Relaxed structures from a DFT study of Zn on Al's site near the interface of amorphous Al2O3 on amorphous InGaZnO4

They can include metastable forms and reference structures, such as a clean host or a free molecule. Learned potentials proposed many of the starting structures, and made any amorphous part.

A periodic cell (Al51Ga20In20O158Zn21, net moment 1 μB), relaxed in HSE06:
270
Lattice="11 0 0 0 11 0 0 0 25.6374" pbc="T T T"
O 7.572 9.459 0.245
O 0.258 9.923 0.234
Ga 8.318 3.79 0.299
In 2.573 3.911 0.494
O 5.654 7.184 0.614
Zn 6.928 0.243 0.652
Zn 3.543 0.535 0.673
Ga 5.679 5.3 1.073
O 9.003 5.354 1.079
In 10.993 6.123 1.146
In 3.538 7.472 1.087
In 9.414 9.078 1.066
O 5.849 3.222 1.17
O 1.381 7.754 1.153
O 3.839 5.359 1.347
O 9.061 2.692 1.605
Zn 10.972 2.889 1.615
O 3.336 9.817 1.602
O 3.112 2.188 1.665
O 0.408 0.945 1.768
Zn 1.456 9.68 1.837
O 0.878 4.469 2.237
O 5.827 0.285 2.333
O 9.661 7.544 2.537
O 8.806 10.573 2.491
Ga 5.794 2.108 2.562
O 6.391 5.582 2.854
Zn 8.46 5.814 2.924
Ga 10.367 0.291 3.108
O 4.29 7.702 3.08
Ga 2.853 2.015 3.453
Zn 8.839 2.873 3.509
O 0.411 9.73 3.518
In 4.271 9.879 3.468
O 1.074 6.722 3.742
O 7.15 2.068 3.822
O 4.607 2.676 3.893
Zn 4.985 4.684 3.953
Ga 1.348 4.875 3.99
Ga 10.755 7.981 3.962
In 7.369 10.916 4.121
O 2.926 0.353 4.174
O 9.297 4.556 4.266
Zn 2.89 7.118 4.288
In 6.014 7.333 4.281
O 1.671 3.007 4.4
O 6.021 9.391 4.424
O 10.108 1.469 4.495
O 3.214 5.187 4.589
O 7.89 6.917 5.01
Zn 1.616 10.183 5.047
O 2.974 8.833 5.145
Ga 5.723 2.422 5.493
O 6.163 4.234 5.523
O 8.739 10.074 5.491
Zn 0.14 2.951 5.68
O 10.623 8.123 5.76
O 6.592 0.895 5.948
O 0.855 4.906 5.911
In 8.234 5.023 5.946
O 5.066 6.857 6.129
In 2.798 4.035 6.381
In 9.767 0.537 6.472
O 4.165 2.335 6.6
In 8.642 8.236 6.556
Zn 0.273 6.545 6.722
O 0.813 10.743 6.736
In 3.877 8.307 6.939
Zn 2.766 0.948 7.109
O 9.76 2.589 7.057
O 1.514 2.527 7.2
O 4.162 10.406 7.308
Zn 5.633 5.396 7.362
O 9.38 6.321 7.372
O 1.73 7.704 7.623
In 6.374 10.828 7.666
O 7.433 4.426 7.775
O 7.067 8.83 7.813
Ga 0.821 9.315 7.922
O 3.998 4.507 8.02
O 8.448 0.421 8.143
In 8.097 2.553 8.49
Ga 4.431 2.724 8.557
O 6.097 1.888 8.664
O 10.143 9.077 8.682
In 0.254 3.018 8.813
Zn 8.546 5.514 9.003
O 4.202 8.337 9.034
O 3.349 1.178 9.137
Ga 3.893 10.235 9.198
O 5.933 6.122 9.264
O 1.981 9.785 9.355
O 10.968 1.124 9.625
O 9.433 3.789 9.625
Zn 2.263 7.62 9.58
In 6.302 8.147 9.637
O 5.707 10.381 9.797
O 1.691 3.905 9.999
In 9.383 10.904 9.962
Zn 1.679 0.521 10.165
O 8.335 7.054 10.234
Ga 9.991 7.906 10.164
Ga 4.705 5.301 10.339
O 4.539 3.442 10.374
O 0.501 6.943 10.411
Zn 6.151 1.236 10.555
O 8.102 1.469 10.596
O 3.226 6.436 10.762
Ga 2.885 3.025 11.172
O 9.743 9.372 11.329
In 1.244 5.349 11.581
O 2.197 1.433 11.744
In 9.2 2.835 11.688
O 3.394 9.368 11.863
O 5.452 5.935 12.012
Zn 7.544 6.255 11.961
Ga 4.236 7.521 11.984
O 5.904 8.486 11.963
O 5.278 1.214 12.245
O 10.949 3.719 12.171
O 8.145 4.507 12.404
Zn 5.016 10.329 12.406
O 2.855 4.264 12.502
O 10.163 1.151 12.844
Ga 0.988 1.305 13.11
Ga 9.802 8.915 13.116
O 8.309 7.729 13.231
Ga 2.3 9.126 13.346
Zn 4.369 4.898 13.421
O 0.564 8.274 13.432
O 3.28 7.358 13.52
Ga 5.953 2.035 13.701
O 0.631 5.591 13.663
O 7.802 2.19 13.828
Ga 6.7 8.431 13.762
Al 0.015 3.992 13.913
O 1.549 10.767 13.944
O 5.886 3.839 14.009
Al 7.77 4.049 14.062
O 6.267 10.18 14.079
O 1.025 2.63 14.361
O 9.5 9.919 14.603
Al 0.682 6.973 14.651
In 9.313 1.044 14.802
O 9.493 3.871 14.846
O 7.481 5.561 15.047
O 3.126 9.232 15.117
O 5.766 7.6 15.225
O 4.148 5.702 15.347
Al 3.667 7.511 15.331
O 5.326 1.441 15.378
O 10.229 7.227 15.598
Al 1.972 10.441 15.682
Al 6.201 10.925 15.677
Al 5.843 5.685 15.824
O 1.999 6.771 15.756
O 3.086 3.414 15.858
Al 8.666 6.484 16.02
Al 1.418 2.546 16.118
Al 2.506 5.066 16.123
Al 9.854 8.96 16.061
O 7.839 0.307 16.226
O 2.255 1.014 16.314
O 10.543 1.877 16.444
Al 4.604 2.748 16.417
O 0.714 4.275 16.388
O 8.216 8.222 16.377
O 0.483 9.658 16.384
Al 9.859 3.571 16.66
O 5.752 4.09 16.763
O 5.56 9.744 16.802
Al 6.531 8.203 16.937
O 8.093 2.811 17.225
O 8.944 5.15 17.193
O 3.992 7.676 17.298
O 6.658 6.374 17.369
Al 7.276 4.312 17.606
O 2.747 10.168 17.686
Al 7.914 1.153 17.774
O 4.312 1.925 17.932
O 2.615 5.237 17.887
Al 4.215 9.322 17.853
O 1.545 2.549 18.095
Al 1.002 9.577 18.091
Al 2.648 1.055 18.157
Al 2.783 6.897 18.358
O 10.294 3.495 18.53
Al 1.153 4.327 18.488
O 6.503 0.536 18.644
O 1.404 7.947 18.567
O 10.202 9.074 18.57
O 9.341 0.796 18.741
Al 10.899 1.781 18.659
O 6.755 8.478 18.719
O 0.877 0.187 18.839
O 0.111 5.759 18.841
Al 9.456 5.064 19.06
Al 7.196 6.764 19.157
O 7.473 4.748 19.307
Al 10.731 7.442 19.273
O 8.952 6.815 19.384
Al 5.14 1.513 19.473
O 4.562 9.351 19.634
Al 9.494 10.295 19.661
Al 6.39 9.96 19.795
O 3.347 0.903 19.892
O 3.474 6.764 19.98
O 1.86 4.266 20.282
O 0.432 1.892 20.44
O 6.014 2.802 20.45
O 5.959 6.378 20.37
O 8.003 10.169 20.506
Al 0.977 0.189 20.725
Al 6.167 4.613 20.812
Al 4.859 7.764 20.776
O 2.086 9.766 20.847
O 5.576 0.352 20.869
O 9.643 4.862 20.897
Al 3.769 10.495 20.947
Al 2.946 5.457 21.032
O 0.159 7.498 20.989
O 10.452 10.357 21.093
Al 1.254 3.04 21.402
O 6.212 8.786 21.451
O 4.371 4.553 21.618
Al 6.609 1.664 21.828
Al 0.075 5.885 21.842
Al 1.702 8.204 21.79
O 3.618 8.268 22.032
Al 7.589 9.636 22.139
O 8.282 2.333 22.246
O 1.838 6.253 22.17
O 0.097 4.009 22.338
O 7.221 4.851 22.314
O 1.004 0.472 22.523
O 2.582 2.566 22.548
Al 8.918 4.182 22.491
O 3.853 0.006 22.739
Al 4.124 3.384 22.927
Al 10.616 10.263 22.89
O 6.962 0.106 22.992
O 9.757 6.014 23.042
O 9.055 9.111 23.005
O 5.592 2.402 23.111
Al 2.444 0.906 23.311
O 0.77 8.859 23.277
O 5.042 6.448 23.546
Al 6.589 5.764 23.714
Al 4.149 7.905 23.657
Al 5.328 10.849 23.727
Al 9.262 7.505 23.784
Al 8.714 1.756 23.895
O 10.018 0.568 24.191
O 9.214 3.544 24.225
O 7.571 7.182 24.199
O 5.357 9.14 24.236
Zn 0.166 4.042 24.308
O 4.074 3.47 24.688
O 2.831 8.048 24.779
O 2.15 0.499 24.953
Al 5.715 2.634 25.023
Al 1.046 8.401 25.026
O 6.69 4.631 25.114
O 5.177 0.81 25.216
O 7.479 1.917 25.178
O 10.27 7.674 25.229
Al 6.541 8.232 25.204
O 1.202 5.285 25.27
O 0.701 2.575 25.437
Al 0.463 0.764 25.524

A periodic cell (Al51Ga20In20O158Zn21, net moment 1 μB), relaxed in HSE06:
270
Lattice="11 0 0 0 11 0 0 0 25.6374" pbc="T T T"
O 7.563 9.46 0.234
Ga 8.36 3.823 0.281
O 0.28 9.949 0.254
In 2.695 3.777 0.552
Zn 6.929 0.24 0.655
Zn 3.592 0.452 0.657
O 5.687 7.188 0.665
In 9.406 9.126 1.038
Ga 5.695 5.292 1.072
O 9.044 5.371 1.123
In 3.571 7.473 1.078
O 1.4 7.765 1.148
O 5.81 3.2 1.161
O 3.844 5.343 1.312
In 10.95 6.251 1.29
O 9.077 2.723 1.6
O 3.339 9.77 1.611
O 3.19 2.082 1.705
Zn 10.973 2.917 1.66
O 0.404 0.976 1.776
Zn 1.458 9.672 1.86
O 0.963 4.511 2.113
O 5.797 0.258 2.329
O 9.636 7.6 2.546
O 8.8 10.597 2.479
Ga 5.735 2.082 2.552
O 6.386 5.555 2.864
Zn 8.426 5.806 2.964
Ga 10.361 0.304 3.112
O 4.283 7.668 3.092
Ga 2.845 1.977 3.487
Zn 8.797 2.859 3.507
O 0.404 9.741 3.524
In 4.268 9.852 3.484
O 1.016 6.702 3.674
O 7.116 2.048 3.798
O 4.583 2.669 3.913
Ga 1.354 4.859 3.947
Zn 4.995 4.668 3.978
Ga 10.727 8.005 3.983
In 7.367 10.907 4.129
O 2.923 0.323 4.209
O 1.558 2.986 4.267
O 9.304 4.533 4.268
Zn 2.855 7.094 4.263
In 6.013 7.315 4.298
O 6.025 9.372 4.424
O 10.069 1.464 4.503
O 3.195 5.158 4.562
O 7.902 6.896 5.004
O 2.949 8.791 5.137
Zn 1.604 10.155 5.073
Ga 5.714 2.408 5.505
O 6.178 4.213 5.528
O 8.746 10.061 5.495
Zn 0.113 2.959 5.661
O 10.633 8.114 5.772
O 6.58 0.878 5.945
O 0.863 4.91 5.872
In 8.248 5 5.964
O 5.046 6.824 6.125
In 2.789 4.061 6.404
In 9.756 0.535 6.497
O 4.144 2.344 6.592
In 8.65 8.23 6.585
Zn 0.278 6.531 6.738
O 0.805 10.737 6.742
In 3.867 8.286 6.941
Zn 2.757 0.945 7.1
O 9.737 2.6 7.051
O 1.496 2.539 7.158
O 4.148 10.387 7.289
Zn 5.641 5.397 7.393
O 9.39 6.301 7.37
O 1.726 7.689 7.622
In 6.368 10.819 7.673
O 7.433 4.43 7.793
O 7.049 8.811 7.805
Ga 0.811 9.305 7.929
O 3.991 4.508 8.022
O 8.435 0.417 8.159
In 8.09 2.557 8.523
Ga 4.417 2.721 8.566
O 6.084 1.893 8.658
O 10.124 9.053 8.653
In 0.245 3.014 8.803
Zn 8.558 5.509 9.024
O 4.2 8.329 9.028
O 3.335 1.168 9.102
Ga 3.885 10.222 9.187
O 5.919 6.115 9.278
O 1.975 9.767 9.352
O 10.972 1.09 9.54
O 9.446 3.794 9.639
Zn 2.248 7.6 9.589
In 6.297 8.142 9.65
O 5.701 10.386 9.776
O 1.659 3.902 10.007
In 9.371 10.932 9.999
Zn 1.674 0.514 10.139
O 8.323 7.061 10.226
Ga 9.981 7.909 10.157
O 4.51 3.441 10.376
Ga 4.696 5.3 10.366
O 0.479 6.926 10.398
Zn 6.141 1.235 10.558
O 8.092 1.507 10.591
O 3.218 6.433 10.765
Ga 2.858 3.035 11.19
O 9.746 9.378 11.313
In 1.177 5.327 11.609
O 2.181 1.424 11.711
In 9.197 2.847 11.746
O 5.894 8.493 11.948
O 3.382 9.369 11.852
O 5.443 5.94 12.025
Zn 7.541 6.278 11.978
Ga 4.226 7.525 11.981
O 5.253 1.22 12.237
O 10.952 3.687 12.269
O 8.123 4.526 12.395
Zn 4.984 10.337 12.428
O 2.835 4.275 12.513
O 10.132 1.084 12.784
Ga 0.953 1.27 13.062
Ga 9.795 8.946 13.115
O 8.299 7.766 13.209
Ga 2.287 9.113 13.34
Zn 4.353 4.907 13.435
O 0.542 8.284 13.432
O 3.272 7.362 13.514
O 0.574 5.624 13.642
Ga 5.941 2.045 13.689
O 7.791 2.187 13.765
Ga 6.689 8.445 13.762
O 1.545 10.755 13.92
O 5.88 3.848 14.014
Al 0.071 4 14.062
Al 7.762 4.063 14.057
O 6.247 10.193 14.073
O 1.024 2.536 14.337
O 9.495 9.947 14.602
Al 0.643 6.985 14.659
In 9.311 1.078 14.787
O 9.448 3.801 14.84
O 7.485 5.585 15.034
O 3.121 9.236 15.11
O 5.751 7.613 15.214
O 4.14 5.707 15.345
Al 3.653 7.513 15.328
O 5.326 1.458 15.372
O 10.202 7.245 15.622
O 1.984 6.779 15.736
Al 1.962 10.445 15.661
Al 6.192 10.94 15.673
O 3.09 3.415 15.839
Al 5.844 5.693 15.813
Al 1.424 2.533 16.084
O 0.68 4.276 16.083
Al 2.463 5.059 16.084
Al 8.633 6.507 16.075
Al 9.84 8.984 16.062
O 7.83 0.328 16.217
O 2.264 1.008 16.312
Al 4.609 2.767 16.415
O 8.194 8.269 16.365
O 0.479 9.671 16.375
O 10.543 1.878 16.455
Al 9.839 3.577 16.66
O 5.762 4.107 16.765
O 5.539 9.759 16.794
Al 6.516 8.226 16.926
O 8.091 2.81 17.243
O 8.942 5.141 17.19
O 6.677 6.4 17.341
O 3.973 7.672 17.29
Al 7.293 4.321 17.612
O 2.743 10.17 17.695
Al 7.914 1.156 17.775
O 2.528 5.228 17.849
O 4.314 1.941 17.931
Al 4.203 9.316 17.85
O 1.551 2.589 18.05
Al 2.648 1.064 18.144
Al 0.997 9.591 18.085
Al 2.747 6.886 18.335
O 10.338 3.526 18.49
O 6.502 0.54 18.647
Al 10.903 1.801 18.635
Al 1.17 4.315 18.633
O 1.385 7.954 18.558
O 10.21 9.113 18.569
O 6.72 8.493 18.71
O 0.885 0.214 18.827
O 9.341 0.822 18.752
O 0.137 5.754 18.921
Al 7.207 6.782 19.136
Al 9.459 5.069 19.182
O 7.45 4.765 19.31
O 8.949 6.857 19.263
Al 10.704 7.452 19.27
Al 5.137 1.522 19.472
O 4.554 9.357 19.636
Al 9.502 10.319 19.661
Al 6.389 9.97 19.791
O 3.348 0.902 19.885
O 3.482 6.748 19.94
O 1.945 4.234 20.306
O 0.475 1.926 20.427
O 5.973 6.401 20.367
O 6.004 2.811 20.461
O 8.009 10.158 20.496
Al 0.989 0.215 20.714
Al 4.859 7.773 20.741
Al 6.18 4.634 20.8
O 5.581 0.361 20.871
O 9.675 4.786 20.912
O 2.076 9.768 20.855
Al 3.764 10.488 20.935
O 0.105 7.507 20.998
Al 2.963 5.484 21.051
O 10.452 10.405 21.098
Al 1.317 3.023 21.445
O 6.208 8.795 21.459
O 4.394 4.591 21.648
Al 6.623 1.659 21.817
Al 0.026 5.793 21.774
Al 1.662 8.182 21.773
O 3.622 8.228 22.015
O 1.819 6.29 22.136
Al 7.609 9.623 22.129
O 8.288 2.317 22.243
O 7.201 4.842 22.326
Al 8.913 4.196 22.401
O 1.018 0.498 22.525
O 2.688 2.495 22.521
O 0.358 4.032 22.467
O 3.87 10.947 22.74
Al 4.172 3.372 22.909
Al 10.633 10.288 22.884
O 6.984 0.087 22.992
O 9.078 9.121 23.015
O 5.629 2.388 23.122
O 9.797 5.991 23.082
Al 2.483 0.876 23.3
O 0.78 8.891 23.286
O 5.06 6.44 23.643
Al 4.147 7.888 23.639
Al 6.616 5.761 23.725
Al 5.354 10.813 23.707
Al 9.3 7.495 23.771
Al 8.722 1.769 23.891
O 10.06 0.615 24.225
O 9.232 3.544 24.21
O 7.599 7.184 24.201
Zn 0.179 3.985 24.302
O 5.344 9.118 24.253
O 4.108 3.459 24.678
O 2.818 7.999 24.77
O 2.171 0.518 24.958
Al 5.74 2.598 25.017
Al 1.051 8.444 25.023
O 5.195 0.78 25.2
O 7.495 1.91 25.188
O 6.74 4.649 25.152
O 10.292 7.689 25.245
Al 6.543 8.212 25.199
O 1.204 5.277 25.347
Al 0.494 0.793 25.54
O 0.824 2.647 25.512

A periodic cell (Al51Ga20In20O158Zn21, charge +1), relaxed in HSE06:
270
Lattice="11 0 0 0 11 0 0 0 25.6374" pbc="T T T"
O 7.579 9.454 0.229
O 0.271 9.928 0.238
Ga 8.322 3.813 0.276
In 2.616 3.9 0.516
O 5.681 7.188 0.633
Zn 6.916 0.223 0.657
Zn 3.543 0.528 0.671
Ga 5.688 5.302 1.077
O 9.041 5.347 1.109
In 3.57 7.494 1.081
O 1.405 7.763 1.149
In 9.414 9.092 1.057
O 5.825 3.211 1.166
In 0.008 6.171 1.224
O 3.846 5.373 1.338
O 9.067 2.746 1.612
Zn 10.983 2.902 1.628
O 3.342 9.812 1.597
O 0.368 0.967 1.735
O 3.091 2.171 1.671
Zn 1.464 9.673 1.841
O 0.91 4.468 2.219
O 5.819 0.281 2.334
O 9.666 7.559 2.534
O 8.802 10.585 2.48
Ga 5.804 2.105 2.564
O 6.396 5.571 2.86
Zn 8.45 5.822 2.953
Ga 10.362 0.294 3.108
O 4.297 7.7 3.082
Ga 2.863 2.014 3.468
Zn 8.842 2.872 3.53
O 0.412 9.741 3.51
In 4.275 9.877 3.473
O 1.058 6.715 3.7
O 7.161 2.058 3.816
O 4.613 2.675 3.894
Zn 4.994 4.683 3.971
Ga 1.356 4.872 3.995
Ga 10.753 7.991 3.969
In 7.372 10.911 4.13
O 2.923 0.346 4.168
O 9.308 4.556 4.271
Zn 2.882 7.115 4.269
In 6.017 7.332 4.293
O 1.654 3.005 4.384
O 6.025 9.388 4.428
O 10.11 1.474 4.491
O 3.214 5.185 4.587
O 7.903 6.91 5.002
O 2.965 8.821 5.138
Zn 1.617 10.182 5.054
Ga 5.713 2.416 5.509
O 6.172 4.223 5.534
O 8.756 10.075 5.487
Zn 0.141 2.955 5.689
O 10.632 8.12 5.762
O 6.582 0.887 5.944
O 0.86 4.915 5.904
In 8.249 5.018 5.959
O 5.064 6.844 6.132
In 2.797 4.049 6.397
In 9.765 0.542 6.486
O 4.15 2.339 6.6
In 8.65 8.24 6.566
Zn 0.277 6.546 6.738
O 0.817 10.747 6.738
In 3.871 8.297 6.938
Zn 2.754 0.946 7.116
O 9.747 2.599 7.055
O 1.508 2.543 7.205
O 4.156 10.395 7.305
Zn 5.641 5.394 7.374
O 9.384 6.317 7.375
O 1.729 7.7 7.622
In 6.368 10.824 7.668
O 7.439 4.429 7.786
O 7.061 8.823 7.805
Ga 0.818 9.314 7.923
O 3.999 4.506 8.033
O 8.44 0.422 8.148
In 8.093 2.554 8.514
Ga 4.422 2.716 8.566
O 6.089 1.889 8.664
O 10.135 9.07 8.666
In 0.241 3.021 8.816
Zn 8.554 5.512 9.017
O 4.199 8.324 9.034
O 3.342 1.169 9.123
Ga 3.888 10.222 9.198
O 5.928 6.115 9.27
O 1.978 9.774 9.355
O 10.963 1.112 9.591
O 9.435 3.792 9.648
Zn 2.253 7.608 9.584
In 6.302 8.144 9.636
O 5.704 10.375 9.792
O 1.651 3.905 10.036
In 9.373 10.913 9.975
Zn 1.672 0.518 10.143
O 8.327 7.058 10.231
Ga 9.985 7.91 10.158
Ga 4.689 5.294 10.332
O 4.512 3.437 10.382
O 0.487 6.935 10.404
Zn 6.146 1.229 10.555
O 8.095 1.486 10.594
O 3.214 6.422 10.765
Ga 2.865 3.026 11.188
O 9.737 9.373 11.321
In 1.195 5.347 11.608
O 2.183 1.425 11.723
In 9.197 2.825 11.732
O 3.395 9.355 11.85
O 5.441 5.918 12.012
Zn 7.542 6.271 11.965
Ga 4.23 7.514 11.977
O 5.904 8.469 11.958
O 5.26 1.208 12.237
O 10.924 3.723 12.273
O 8.133 4.52 12.403
Zn 5.008 10.322 12.406
O 2.833 4.263 12.526
O 10.142 1.1 12.809
Ga 0.965 1.264 13.076
Ga 9.798 8.931 13.114
O 8.308 7.739 13.231
Ga 2.3 9.112 13.335
Zn 4.362 4.9 13.424
O 0.555 8.284 13.429
O 3.277 7.35 13.516
Ga 5.945 2.031 13.687
O 0.61 5.62 13.656
O 7.796 2.184 13.78
Ga 6.696 8.431 13.763
O 1.558 10.75 13.924
O 5.884 3.839 14.005
Al 0.068 4.01 14.066
Al 7.764 4.049 14.064
O 6.257 10.179 14.074
O 1.021 2.549 14.34
O 9.493 9.931 14.606
Al 0.671 6.992 14.657
In 9.309 1.058 14.789
O 9.452 3.82 14.852
O 7.482 5.563 15.05
O 3.134 9.228 15.11
O 5.76 7.596 15.224
O 4.138 5.696 15.346
Al 3.662 7.506 15.327
O 5.325 1.448 15.369
O 10.223 7.237 15.614
Al 1.976 10.438 15.661
Al 6.193 10.928 15.671
O 3.086 3.411 15.846
Al 5.838 5.687 15.819
O 1.994 6.779 15.757
Al 8.659 6.494 16.034
Al 1.427 2.533 16.088
O 0.677 4.273 16.119
Al 2.47 5.056 16.096
Al 9.848 8.972 16.062
O 7.829 0.329 16.216
O 2.26 1.005 16.312
Al 4.606 2.754 16.41
O 8.207 8.235 16.375
O 0.488 9.66 16.366
O 10.545 1.877 16.473
Al 9.84 3.575 16.659
O 5.756 4.094 16.76
O 5.553 9.744 16.798
Al 6.524 8.207 16.929
O 8.096 2.823 17.247
O 8.954 5.16 17.202
O 3.984 7.662 17.299
O 6.66 6.375 17.365
Al 7.281 4.332 17.604
O 2.751 10.164 17.687
Al 7.906 1.161 17.771
Al 4.211 9.309 17.849
O 4.313 1.933 17.927
O 2.527 5.218 17.87
Al 2.65 1.06 18.142
O 1.55 2.581 18.057
Al 1.008 9.585 18.069
Al 2.756 6.88 18.337
O 10.334 3.524 18.505
O 6.5 0.536 18.645
Al 10.894 1.78 18.605
Al 1.165 4.297 18.629
O 1.39 7.949 18.554
O 10.201 9.097 18.551
O 9.334 0.807 18.739
O 6.736 8.479 18.716
O 0.885 0.199 18.812
O 0.129 5.757 18.916
Al 9.446 5.067 19.122
Al 7.188 6.769 19.149
O 7.472 4.765 19.309
O 8.954 6.855 19.324
Al 10.723 7.464 19.255
Al 5.14 1.522 19.467
O 4.553 9.347 19.636
Al 9.488 10.307 19.651
Al 6.385 9.962 19.792
O 3.338 0.913 19.885
O 3.463 6.735 19.956
O 1.863 4.233 20.345
O 0.44 1.9 20.404
O 5.96 6.382 20.375
O 6.016 2.805 20.455
O 8.002 10.16 20.501
Al 0.984 0.197 20.696
Al 6.182 4.617 20.816
Al 4.848 7.761 20.757
O 5.568 0.357 20.865
O 9.659 4.869 20.9
O 2.091 9.768 20.852
Al 3.771 10.508 20.931
Al 2.952 5.455 21.05
O 0.14 7.508 20.983
O 10.461 10.359 21.075
Al 1.244 2.985 21.456
O 6.198 8.789 21.451
O 4.378 4.562 21.636
Al 6.611 1.656 21.825
Al 0.027 5.837 21.776
Al 1.694 8.204 21.791
O 3.603 8.205 22.028
O 1.789 6.241 22.143
Al 7.589 9.625 22.134
O 8.292 2.304 22.239
O 7.24 4.827 22.315
O 0.101 3.917 22.425
Al 8.953 4.129 22.424
O 1.003 0.499 22.502
O 2.616 2.541 22.554
O 3.853 10.972 22.737
Al 4.142 3.377 22.93
Al 10.62 10.273 22.871
O 6.962 0.094 22.989
O 9.067 9.113 22.996
O 5.605 2.393 23.119
O 9.82 6.006 23.078
Al 2.455 0.889 23.301
O 0.776 8.877 23.275
O 5.069 6.432 23.585
Al 6.623 5.749 23.71
Al 4.161 7.882 23.65
Al 5.333 10.826 23.72
Al 9.292 7.508 23.78
Al 8.711 1.755 23.899
O 10.03 0.575 24.194
O 9.209 3.54 24.224
O 7.6 7.174 24.191
O 5.361 9.121 24.233
Zn 0.156 4.102 24.32
O 4.085 3.467 24.692
O 2.835 8.029 24.769
O 2.139 0.523 24.951
Al 5.715 2.607 25.028
Al 1.055 8.409 25.023
O 6.717 4.643 25.137
O 5.171 0.791 25.21
O 7.482 1.902 25.192
O 10.288 7.677 25.238
Al 6.555 8.215 25.191
O 1.197 5.284 25.313
O 0.71 2.618 25.441
Al 0.448 0.766 25.505
